According to DFT (PBE), trigonal ordered Cd0.5Zn0.5O (P3m1) (under biaxial strain of +1% in the (0001) plane) has a lowest zone-center optical phonon frequency (negative if imaginary) of 68.98 cm⁻¹. According to DFT (r2SCAN), orthorhombic VTiSi2 (vanadium titanium silicide) (Cmmm) (+1.5% [001] uniaxial strain) has a density of electronic states g(E) within roughly 0.2 eV on either side of the Fermi level of 0.598 states/eV per atom, an energy difference ΔE with respect to the unstrained lattice of 2.010 meV/atom and a uniaxial stress (tension positive) of 2.784 GPa.